DFT results

At the r2SCAN on r2SCAN+rVV10 geometries level, a C atom (bonded to 2 O and C) of intact adsorbed acetic acid on dried amorphous SiO2, with strained, exposed Si and 1.4 free OH per nm² (coverage 0.69 per nm²) (remark: one small patch, and a learned potential made the glass; the surface is metastable, as it has a lower form; at best metastable, as a reacted form is lower) shows a C Bader charge (ground state) of 1.61 e.
At the r2SCAN on r2SCAN+rVV10 geometries level, a C atom (bonded to H, O and 2 C) of intact adsorbed iPrOH on clean (0001) surface of ruthenium (θ = 0.99 nm⁻²) shows a C Bader charge (ground state) of 0.46 e, an atoms-in-molecules (AIM) charge on C with the core vacancy present and its charge counted of -0.63 e and a core-hole-induced increase in the adsorbate's Bader electron count (overestimates CT) of 0.41.